Computed values

compound & symmetry & system & method & remark & substitution energy E_sub [eV] \\
\hline
Ta3Nb3C2B4 & P-3m1 & O substituting for C, 1 in 6 & r2SCAN & - & -3.15 \\
A15 Nb₃Ge & - & Al dopant on a Ge site (Al_Ge), 1-in-8 replacement & PBEsol & - & 0.61 \\
Ni₂CaSi & P6₃/mmc, hexagonal & Zn dopant on a Ni site (Zn_Ni), 1-in-16 replacement & PET-OMat-S (machine-learned potential) & - & 0.45 \\
NbTi₄N₅ & C2/m, monoclinic & S dopant on a N site (S_N) (next to 2 Nb and 4 Ti), 1-in-15 replacement & SevenNet-l3i5 (machine-learned potential) & - & 1.82 \\
Sn2S3Te & P3m1 & As substituting for S (site 2 of 3), 1 in 12 & optB88-vdW & - & 1.28 \\
CuMgAs & P4/nmm, tetragonal & Se dopant on an As site (Se_As), 1-in-8 replacement & PBEsol & - & 0.13 \\
Al₁₀MoW & P312, trigonal & Hg dopant on an Al site (Hg_Al) (site 4 of 5), 1-in-30 replacement & PBEsol & - & 1.34 \\
Ni₂GeSi & P2₁/m, monoclinic & In dopant on a Si site (In_Si), 1-in-8 replacement & PBEsol & - & 1.30 \\
ZnHgSeTe & R3m, rhombohedral & Bi dopant on a Te site (Bi_Te), 1-in-7 replacement & PBEsol & - & 1.13 \\
AlGa₇N₈ & Cm, monoclinic & Si dopant on a N site (Si_N) (site 2 of 6), 1-in-24 replacement & PBEsol & - & 5.63 \\
rutile GeO₂ & P4₂/mnm, tetragonal & B dopant on a Ge site (B_Ge), 1-in-8 replacement & LDA & - & 2.23 \\
Zn₄Cd₂S₅Se & P3m1, trigonal & Ag dopant on a Cd site (Ag_Cd) (next to 1 S and 3 Se), 1-in-6 replacement & LDA & doubtful: it includes the strain energy of another functional's geometry & 1.13 \\
cubic Laves phase Ir₂Y & - & Ag dopant on an Ir site (Ag_Ir), 1-in-16 replacement & SCAN & doubtful: it includes the strain energy of another functional's geometry & 1.27 \\
Al₂NP & P3m1, trigonal & O dopant on a N site (O_N), 1-in-9 replacement & PBE+D3 & doubtful: it includes the strain energy of another functional's geometry & -1.47 \\
AlGa₂As₃ & Cm, monoclinic & Ge dopant on an As site (Ge_As) (next to 1 Al and 3 Ga), doped at 1 in 15, biaxially strained by -1% in the (001) plane & PET-OMat-S+D3(BJ) (machine-learned potential) & - & 1.08 \\
VMoN2 & P63/mmc & W substituting for V, 1 in 8 & PBE & - & 1.52 \\